First-principles data

Formula; Symmetry; Case; Method; Remark; Result
non-crystalline SiO2 with 4.1 surface OH groups per square nanometer; -; "reaction O-H* + Ta(NMe2)5 → O-Ta(NMe2)4* + HNMe2 (Ta(NMe2)5 = pentakis(dimethylamido)tantalum) at a full inhibitor layer of (dimethylamino)trimethylsilane (bound by SiMe3(NMe2) + H* → SiC3H9* + C2H7N; 2.8 per nm²), 1.45 nm² periodic slab model"; r2SCAN+rVV10; "one patch of a glass that a learned potential made; the slab has a lower form"; "reacting H-N distance at the transition state 1.02 Å; reacting Ta-O distance at the transition state 2.69 Å; reacting O-H distance at the transition state 2.44 Å; reacting Ta-N distance at the transition state 2.34 Å"
tetragonal perovskite BaTiO3; -; interstitial magnesium atom; r2SCAN with HSE06 band edges + a hydrogenic model with r2SCAN's band mass; "the perfect host is probably unstable at 0 K; a lower state may be missing; the host's gap is unsure"; "transition level above valence band (+2/+1) 3.30 eV; transition level below conduction band (+2/+1) 0.00 eV; transition level above valence band (+1/0) 3.31 eV; transition level below conduction band (+1/0) 0.00 eV"
hydroxylated monoclinic HfO2(-111), with 2.3 terminal OH, 2.3 bridging OH and 2.3 H2O per nm²; -; reaction O-H* + SiMe3(NMe2) → O-SiMe3* + HNMe2 (first ligand exchange), computational cell spanning 1.31 nm^2; r2SCAN+rVV10; -; length of the new Si-O bond in the product 1.67 Å
Na2PdH2; I4/mmm, tetragonal; r2SCAN-optimized geometry; DFT-PBEsol; -; mean Fermi velocity 6.50 ×10⁵ m/s
a-Cu80Si20; -; amorphized by a melt-quench cycle; DFT-PBEsol; a learned potential made the glass; density 7.91 g/cm³
the reaction RhCl(PF3)2* → RhCl(PF3)* + PF3* on Rh(111); -; -; optB88-vdW//rev-vdW-DF2; this method puts whole depositions too far uphill; reaction energy (each species adsorbed separately) -0.37 eV
zinc-blende ZnS; F-43m; interstitial O, in the lowest form on its migration path; DFT-HSE06; not checked against measurements; "relaxation volume (charge -2, Fermi level at the valence band top) 12.0 Å³; relaxation volume (charge -2, Fermi level at the conduction band bottom) -8.3 Å³"
gaseous RhCl2; -; name: rhodium dichloride; ωB97X-D3(BJ); -; "Hirshfeld charge on the Rh atom 0.49 e; Hirshfeld charge on each Cl atom -0.24 e; Hirshfeld spin population on the Rh atom 2.40; Hirshfeld spin population on each Cl atom 0.30"
pristine Ru(0001); -; "C atom (bonded to 2 H and 2 C; one of 2 alike) of intact adsorbed (benzene)(1,3-cyclohexadiene)ruthenium, areal coverage of 0.99 per square nanometer"; r2SCAN ΔSCF on r2SCAN+rVV10 geometries; "not checked against measurements; partly dissociated, with a bond stretched by over 18%; at best metastable, as a reacted form is lower"; initial-state part of the C 1s shift (relative to C bonded to 2 H and 2 C in gaseous Ru(C6H6)(chd), after adding the adsorbate-free surface's work function) 1.90 eV
amorphous InGaZnO4; -; "O atom (bonded to 1 In, 1 Ga and 1 Zn; 3.62 Å from the defect) at an O vacancy (charge +2; the missing O was bonded to 2 In and 1 Ga; nearest metals In at 2.3 Å, Ga at 2.9 Å, In at 3.0 Å, Ga at 3.7 Å and Ga at 3.8 Å)"; DFT-r2SCAN; "such values missed their lab check; a learned potential made the glass"; "quadrupole coupling C_Q of ¹⁷O 5.84 MHz; field-gradient asymmetry η 0.69"
one hydrogen atom introduced into the amorphous WSi2 structure; -; in one cell, at the most stable site, with nearby atoms W 1.84, W 1.92, Si 2.27 Å away; DFT-r2SCAN; a learned potential made the glass; "vibrational frequency of H in the fixed host (lowest of three modes) 549 cm⁻¹; vibrational frequency of H in the fixed host (middle of three modes) 782 cm⁻¹; vibrational frequency of H in the fixed host (highest of three modes) 1486 cm⁻¹"
β-Si3N4; -; interstitial carbon atom, charge 0, spin 1, about Cs symmetry, nucleus: N with 1 C at 1.40 Å, part of the defect and with the most spin; PBEsol on HSE06 geometries; -; "isotropic ¹⁴N hyperfine coupling a 12.2 MHz; axial ¹⁴N hyperfine coupling b (A∥ = a + 2b) -18.3 MHz; quadrupole coupling eQVzz/h of ¹⁴N -1.54 MHz; net spin on the atom (in its Voronoi cell) 1.383 electrons"
amorphous In-Ga-Zn oxide (In:Ga:Zn = 1:2:1); -; "In atom (neighbours O at 2.07, 2.11, 2.13, 2.16 and 2.20 Å; nearest metal Zn at 2.97 Å; 4.69 Å from the defect) at an O vacancy (charge +1; the missing O was bonded to 2 Ga and 1 Zn; nearest metals Zn at 1.8 Å, Ga at 1.8 Å, Ga at 2.9 Å, Ga at 3.2 Å and Ga at 3.2 Å)"; LAK on r2SCAN geometries; "a learned potential made the glass; this form is never the stable one in HSE06"; "net s spin on the atom (in its PAW sphere) 0.002 electrons; net p spin on the atom (in its PAW sphere) 0.002 electrons; net d spin on the atom (in its PAW sphere) 0.001 electrons"
hydrogenated amorphous silicon nitride (SiN:H) with 20% H (modelled as Si44N62H26); -; one He atom, at one cell's bottleneck, in a ring of 6 Si and 6 N atoms, centred 1.65 Å from the nearest atom of the undisturbed glass, closest contact He to H 1.76 Å; transition-state theory on r2SCAN+rVV10; "not checked against measurements; the glass is a bond-switching model; uncertain by an order of magnitude or more; a real film may be far more permeable"; "log10 of the permeability in mol/(m s Pa) (that cell's, dilute gas, 25 °C) -31.3; log10 of the permeability in mol/(m s Pa) (that cell's, dilute gas, 200 °C) -24.6; log10 of the permeability in mol/(m s Pa) (that cell's, dilute gas, 400 °C) -21.2"
gaseous ZnH; -; name: zinc monohydride; binary-encounter-Bethe (BEB) theory on Hartree-Fock orbitals with an ωB97M-V threshold; not checked against measurements; "electron-impact ionization rate coefficient (Maxwellian electrons, kT = 2 eV) 4.3e-16 m³/s; electron-impact ionization rate coefficient (Maxwellian electrons, kT = 3 eV) 2.3e-15 m³/s; electron-impact ionization rate coefficient (Maxwellian electrons, kT = 5 eV) 1e-14 m³/s; electron-impact ionization rate coefficient (Maxwellian electrons, kT = 10 eV) 3.8e-14 m³/s"
an isolated pair of neutral N and Cs atoms; -; lowest electronic state found, head-on collision, by centre-of-mass energy; scalar-relativistic Hartree-Fock; not checked against measurements; distance of closest approach (at 3000 eV) 0.2957 Å
IrI2⁻ formation by electron attachment to gas-phase IrOI2 with loss of a neutral oxygen atom; -; -; PBE0-D3(BJ)//ωB97X-D3(BJ); "not checked against measurements; includes a large, rough spin-orbit shift"; thermochemical threshold energy at 0 K 1.18 eV
SiH4 surface species on NiSi(010) with Ni and Si in the outermost layer (axis lengths b < a < c); -; -; detailed balance with unit sticking on optB88-vdW//rev-vdW-DF2; "the same calculation in rev-vdW-DF2 missed its lab check on binding energies; some starts fell apart, so it may be short-lived"; "log10 of the desorption rate constant in s⁻¹ (200 °C) 9.0; log10 of the desorption rate constant in s⁻¹ (300 °C) 10.2; log10 of the desorption rate constant in s⁻¹ (400 °C) 11.0"
gas-phase EI fragmentation pathway Co(CO)2(NO) + e⁻ → [Co(CO)(NO)]⁺ + CO + 2e⁻; -; -; CCSD(T)//ωB97X-D3(BJ); "not checked against measurements; some of this molecule's thresholds have a large triples correction"; thermochemical threshold energy at 0 K 9.08 eV
gaseous RuMe4; -; name: tetramethylruthenium; B2GP-PLYP-D3(BJ)//ωB97X-D3(BJ); not checked against measurements; "vertical ionization energy 7.46 eV; adiabatic ionization energy 7.37 eV; adiabatic electron affinity 0.15 eV; anion vertical detachment energy 1.28 eV"
Mo(110) with a (2×1) overlayer of 0.5 ML O in threefold hollow sites; -; "reaction BuSH → SBu* + H* (by S-H scission, with the H going to the surface's O; BuSH = butanethiol), 1.12 nm² periodic slab model"; r2SCAN+rVV10; -; "Bader charge of the reacting Mo atom at the transition state 0.73 e; Bader charge of the reacting O atom at the transition state -1.14 e; Bader charge of the reacting S atom at the transition state -0.41 e; Bader charge of the reacting H atom at the transition state 0.36 e"
Si–Si bond cleavage in Si(SiH3)(SnH3)(OH)-SiH3 (SiGeSn cluster model) by H2O in aqueous solution; -; 3 additional explicit water molecules, pure water, direct pathway without an adduct; ωB97M-V/SMD//B3LYP-D4; this method missed its lab check; "gas-phase electronic part of the Gibbs energy barrier at 25 °C 155.9 kJ/mol; continuum solvation part of the Gibbs energy barrier at 25 °C -87.7 kJ/mol; zero-point part of the Gibbs energy barrier at 25 °C 1.0 kJ/mol; thermal enthalpy part of the Gibbs energy barrier at 25 °C -2.4 kJ/mol; entropic (-TΔS) part of the Gibbs energy barrier at 25 °C 49.1 kJ/mol"
Hf on Se's site in free-standing monolayer 2H-WSe2; -; -; r2SCAN+rVV10; -; most stable charge with Fermi level in mid gap 0.00 e
CHNH2* → CNH2* + H* on Al/Sc-terminated Al3Sc(111); -; -; harmonic transition-state theory on rev-vdW-DF2; this method missed its lab check on barriers; "log10 of the forward rate constant in s⁻¹ (200 °C) 1.4; log10 of the forward rate constant in s⁻¹ (300 °C) 3.6; log10 of the forward rate constant in s⁻¹ (400 °C) 5.1; log10 of the backward rate constant in s⁻¹ (300 °C, per site at unit coverages) 6.7"